Within r2SCAN, cubic double perovskite strontium aluminum tantalate is found to have a modulus of rigidity (G) of 119 GPa and an E of 296 GPa.
Hg2O4Pb (C2/m) was studied in HSE06, where its atomic volume equals 15.7 Å³ per atom.
ordered In0.5Al0.5Se (I4/mcm) (temperature: 300) was studied in Boltzmann equation in the hybrid HSE06 (remark: without scattering by electrons), where its direction-averaged lattice thermal conductivity κ_lat at 300 K from the HSE06 phonon BTE equals 1.49 W m⁻¹ K⁻¹, its smallest principal value of the HSE06 BTE lattice thermal conductivity tensor at 300 K equals 0.50 W m⁻¹ K⁻¹ and its κL,max/κL,min at 300 K (HSE06, BTE) equals 6.99.
Within r2SCAN, RhSn3Sr (I4mm) is found to have a magnetic moment of 0.00 μ_B/atom.
Within r2SCAN, TcTi2W (Fm-3m) is found to have a ρ_calc of 10.26 g/cm3, an E_compound − E_competing phases of 174 meV atom⁻¹, a cohesive energy of 6.05 eV/atom and a DOS at EF of 1.42 per eV per atom.
ZnInAsTe (R3m) was studied in HSE06, where its valence band complexity factor Nv*K* from HSE06 equals 1.5, its HSE06 hole effective mass along the lightest direction equals 0.47 m₀, its largest eigenvalue of the HSE06 hole effective mass tensor equals 0.49 m₀, its smallest HSE06 direct gap between the top two valence bands near the band edge equals 0.02 eV, its assured hole complexity factor calculated with the HSE06 hybrid functional equals 1.5 and its assured valence-band density of states effective mass at the HSE06 level equals 0.64 m₀.
Within r2SCAN, AsCuGa2S2 (I-4m2) is found to have a highest principal lattice thermal conductivity (LTC) at 300 K from an r2SCAN phonon BTE calculation of 11.43 W m⁻¹ K⁻¹.
Cu2Se3Zr (C2/m) was studied in r2SCAN's bands fitted to HSE06's (with spin-orbit coupling), where its HSE06+SOC band gap of the bands used equals 0.95 eV.
AuBe5-type Cu5Zr was studied in PBEsol, where its formation energy from the elements equals -0.14 eV/atom.
Within r2SCAN, CoPd3Sc4 (Im-3m) is found to have an atomic volume of 17.4 Å³ per atom.
AlAsSZn (Pmm2) (temperature: 300) was studied in r2SCAN, where its highest principal lattice thermal conductivity (LTC) at 300 K from an r2SCAN phonon BTE calculation equals 19.76 W m⁻¹ K⁻¹, its average lattice thermal conductivity κL at 300 K without isotope scattering (Boltzmann transport equation, r2SCAN) equals 15.74 W m⁻¹ K⁻¹, its relative weight of four-phonon processes in the scattering of heat-conducting phonons at 300 K (r2SCAN Boltzmann transport) equals 12.0 %, its phonon MFP at 50% of cumulative κL at 300 K from the Boltzmann transport equation with r2SCAN equals 136.3 nm, its lattice thermal conductivity along the a axis at 300 K from the Boltzmann transport equation with r2SCAN equals 19.76 W m⁻¹ K⁻¹ and its lattice thermal conductivity along the b axis at 300 K (BTE, r2SCAN) equals 14.39 W m⁻¹ K⁻¹.
Within r2SCAN+rVV10, calcium monoselenide (CaSe) (F-43m) is found to have a lowest Γ-point optical vibrational wavenumber of 210 cm-1, a highest zone-centre vibrational frequency including the LO shift of 268 cm-1 and a mean polar phonon frequency of 210 cm-1.
Within r2SCAN, from the optical spectrum, Hf2Ta2Al3 (P6/mmm) is found to have an ωp,intra of 3.34 eV.
Br2Tl (Pnna) was studied in HSE06, where its computed direct band gap equals 3.04 eV, its ρ_calc equals 5.09 g/cm3 and its E_compound − E_competing phases equals -27 meV atom⁻¹.
Within r2SCAN+rVV10, ordered Hf0.5Zr0.5C (P4/mmm) is found to have an atomic volume of 12.7 Å³ per atom.
Within Boltzmann equation in r2SCAN+U, Gd3YV4O16 (C222) (remark: without scattering by spins) is found to have a lattice thermal conductivity anisotropy κ_max/κ_min at 300 K (r2SCAN+U, BTE) of 1.25, a lowest directional κL at 300 K (r2SCAN+U, phonon BTE) of 5.89 W m⁻¹ K⁻¹, an average lattice thermal conductivity at 300 K from the Boltzmann transport equation with r2SCAN+U of 6.44 W m⁻¹ K⁻¹ and a r2SCAN+U direction-averaged lattice thermal conductivity κL for 20 nm grains at 300 K of 2.92 W m⁻¹ K⁻¹.
The (110) surface of eulytine (bismuth orthosilicate) was studied in r2SCAN+rVV10, where its VBM depth below vacuum equals 6.50 eV.
CuFe2V3O12 (P-1) was studied in Meep, on r2SCAN+U with the gap of HSE06, where its wire grid polarizer contrast ratio at 248 nm equals 19.8 dB and its wire-grid polarizer transmittance at 248 nm equals 54 %.
Within anisotropic Eliashberg theory in r2SCAN, ordered Hf0.25Zr0.75 (P6_3/mmc) is found to have an anisotropic Migdal–Eliashberg critical temperature Tc calculated with r²SCAN of 0.7 K.
Within r2SCAN, Au2Ba6Pd (Pnnm) is found to have a λ⟨ω²⟩ (r2SCAN) of 10 meV² and an Allen–Dynes logarithmic average frequency of 5.8 meV.
sodium erbium tetrafluoride (NaErF4) (I4_1/amd) was studied in r2SCAN, where its static dielectric constant κ equals 7.1.
Within r2SCAN+rVV10, BaO6SnSrZr (F-43m) is found to have a formation energy from the elements of -3.11 eV/atom.
Within r2SCAN, the (001) surface of AgCuSiTe4Zn (I-4) is found to have a specific surface energy of 0.33 J/m².
B2 ScCu (Pm-3m) was studied in r2SCAN+rVV10, where its ωp,mid/ωp,max (principal values) equals 1, its total solar absorptance of a smooth, flat surface equals 39 %, its luminous transmittance in daylight (10 nm film) equals 54 %, its plasmonic quality factor −ε1/ε2 at 633 nm equals 0.42, its reflectance (633 nm) equals 48 % and its 633 nm reflectivity contrast between light polarizations equals 0 points.
Y3Cu2In3 (P-62m) was studied in r2SCAN+rVV10, where its magnetic moment equals 0.00 μ_B/atom.
LaO6RuSrZn (P2_1) was studied in r2SCAN with the gap of HSE06, with independent particles, where its film extinction coefficient at 365 nm equals 0.39 and its film n at 365 nm equals 2.69.
InNbO4 (P2/c) was studied in HSE06, where its a-axis lattice thermal conductivity at 300 K (BTE, HSE06) equals 9.51 W m⁻¹ K⁻¹, its HSE06 phonon thermal conductivity in the b direction at 300 K from Boltzmann transport theory equals 6.38 W m⁻¹ K⁻¹, its c-axis κl at T = 300 K obtained by solving the BTE at the HSE06 level equals 11.64 W m⁻¹ K⁻¹, its phonon MFP at 50% of cumulative κL at 300 K from the HSE06 Boltzmann transport equation equals 35.4 nm, its Tr(κL)/3 of the isotope-pure crystal at 300 K from the phonon Boltzmann equation with HSE06 equals 9.19 W m⁻¹ K⁻¹ and its relative contribution of four-phonon processes to the scattering of heat-carrying modes at 300 K, from the Boltzmann transport equation with HSE06 equals 4.3 %.
Within r2SCANh, La2O4 (C2/m) is found to have a formation energy from the elements of -3.16 eV/atom.
GaGeMn (P4/nmm) was studied in r2SCAN, where its magnetic moment equals 0.00 μ_B/atom. As measured, GaGeMn (P4/nmm) has a saturation moment per atom of 0.553 μB (Cu2Sb type).
As3S22Sb10Tl5 (P1) was studied in r2SCAN, where its r2SCAN electronic dielectric constant equals 8.86.
CoMg2Nb2O8 (C2/c) was studied in r2SCAN, where its ρ_calc equals 4.89 g/cm3, its E_compound − E_competing phases equals 36 meV atom⁻¹ and its cohesive energy equals 6.05 eV/atom.
Ba3S7Th (Imm2) was studied in r2SCAN+rVV10, where its ρ_calc equals 4.65 g/cm3, its E_compound − E_competing phases equals -7 meV atom⁻¹ and its cohesive energy equals 5.19 eV/atom.